{"compound": "H-passivated Si(111) (initially one H per top-layer Si) with HCl added at a coverage of 1.7 nm⁻²", "system": "recoil ejection of H from the surface, kick along the outward normal to the H atom, which has 1 H-Si bond to the surface and is outermost, 1.15 nm² cell at 0 K", "method": "DFT (r2SCAN)", "remark": "this method missed its lab check on differences between elements' cohesive energies", "unrelaxed binding energy of H (cost of removal as a neutral atom, all atoms fixed) [eV]": 3.65}
{"compound": "rearranged form of amorphous SiO2 with free OH, then modified (added HF: 5.5 per nm²)", "system": "recoil ejection of HF from the surface, kick along the outward normal to the group HF as a whole, which has no covalent bonds to the surface and whose F lies 2.78 Å below the highest atom, 1.45 nm² cell at 0 K", "method": "DFT (r2SCAN)", "remark": "not checked against measurements; a learned potential made the glass", "energy to remove a neutral HF fragment to infinity without any relaxation [eV]": 0.75}
{"compound": "bare a-InGaZnO4 surface", "system": "recoil ejection of O from the surface, kick along the outward normal to the O atom, which has 1 O-Zn and 2 O-Ga bonds to the surface and lies 0.90 Å below the highest atom, 1.16 nm² cell at 0 K", "method": "DFT (r2SCAN)", "remark": "not checked against measurements; a learned potential made the glass", "unrelaxed binding energy of O (cost of removal as a neutral atom, all atoms fixed) [eV]": 7.34}
{"compound": "initially bare β-Si3N4(10-10), then modified (added HF: 6.8 per nm²)", "system": "recoil ejection of SiF2 from the surface, kick along the outward normal to the group SiF2 as a whole, which has 2 Si-N bonds to the surface and whose Si lies 2.26 Å below the highest atom, 1.32 nm² cell at 0 K", "method": "r2SCAN+rVV10 on r2SCAN geometries", "remark": "not checked against measurements", "energy to remove a neutral SiF2 fragment to infinity without any relaxation [eV]": 8.44}
{"compound": "Ru(0001), with a quarter layer of O in hcp hollows (2×2)", "system": "recoil ejection of Ru from the surface, kick along the outward normal to the Ru atom, which has 9 Ru-Ru bonds to the surface and lies 1.23 Å below the highest atom, 1.01 nm² cell at 0 K", "method": "PBEsol on r2SCAN geometries", "remark": "the same calculation in r2SCAN missed its lab check on differences between elements' cohesive energies", "unrelaxed binding energy of Ru (cost of removal as a neutral atom, all atoms fixed) [eV]": 9.14}
{"compound": "hydroxylated monoclinic HfO2(001), with 7.6 bridging OH per nm²", "system": "recoil ejection of O from the surface, kick along the outward normal to the O atom, which has 3 O-Hf bonds to the surface and lies 2.22 Å below the highest atom, 1.06 nm² cell at 0 K", "method": "HSE06 on r2SCAN geometries", "remark": "not checked against measurements", "unrelaxed binding energy of O (cost of removal as a neutral atom, all atoms fixed) [eV]": 9.52}
{"compound": "initially bare Al(111), then modified (added F: 3.6 per nm²)", "system": "recoil ejection of AlF from the surface, kick along the outward normal to the group AlF as a whole with ligands that it shared with its neighbours, which has 8 Al-Al and 1 F-Al bonds to the surface and whose Al lies 3.72 Å below the highest atom, 0.83 nm² cell at 0 K", "method": "RPBE on r2SCAN geometries", "remark": "the same calculation in r2SCAN missed its lab check on differences between elements' cohesive energies", "energy to remove a neutral AlF fragment to infinity without any relaxation [eV]": 2.82}
{"compound": "surface formed when 0.8 O atoms per nm² are added to clean Ge(100) with p(2×2) dimer buckling", "system": "recoil ejection of O from the surface, kick along the outward normal to the O atom, which has 2 O-Ge bonds to the surface and is outermost, 1.28 nm² cell at 0 K", "method": "RPBE on r2SCAN geometries", "remark": "the same calculation in r2SCAN missed its lab check on differences between elements' cohesive energies", "unrelaxed binding energy of O (cost of removal as a neutral atom, all atoms fixed) [eV]": 5.65}
{"compound": "AlN(0001) surface with OH on 75 % of the outermost Al atoms and H2O on the remaining 25 %", "system": "recoil ejection of Al(OH2) from the surface, kick along the outward normal to the group Al(OH2) as a whole, which has 3 Al-N bonds to the surface and whose Al lies 2.36 Å below the highest atom, 1.00 nm² cell at 0 K", "method": "HSE06 on r2SCAN geometries", "remark": "not checked against measurements", "energy to remove a neutral Al(OH2) fragment to infinity without any relaxation [eV]": 14.86}
{"compound": "monolayer of MoS2 with S replaced by F at 2.9 per nm²", "system": "recoil ejection of Mo from the surface, kick along the outward normal to the Mo atom, which has 3 Mo-S and 3 Mo-F bonds to the surface and lies 1.51 Å below the highest atom, 1.40 nm² cell at 0 K", "method": "DFT (r2SCAN)", "remark": "not checked against measurements", "unrelaxed binding energy of Mo (cost of removal as a neutral atom, all atoms fixed) [eV]": 9.16}
{"compound": "α-Al2O3(0001), initially bare, with O replaced by 2 Cl at 2.9 per nm²", "system": "recoil ejection of AlCl from the surface, kick along the outward normal to the group fragment of 1 Al and 1 Cl as a whole with ligands that it shared with its neighbours, which has 3 Al-O and 1 Cl-Al bonds to the surface and whose Al lies 2.31 Å below the highest atom, 1.37 nm² cell at 0 K", "method": "HSE06 on r2SCAN geometries", "remark": "not checked against measurements", "frozen-atom removal energy (to take neutral fragment of 1 Al and 1 Cl far away with every atom frozen) [eV]": 11.64}
{"compound": "Cl/Mo(100) at a coverage of 2.5 atoms/nm²", "system": "recoil ejection of Cl from the surface, kick along the outward normal to the Cl atom, which has 2 Cl-Mo bonds to the surface and is outermost, 0.79 nm² cell at 0 K", "method": "r2SCAN+rVV10 on r2SCAN geometries", "remark": "the same calculation in r2SCAN missed its lab check on differences between elements' cohesive energies", "unrelaxed binding energy of Cl (cost of removal as a neutral atom, all atoms fixed) [eV]": 4.84}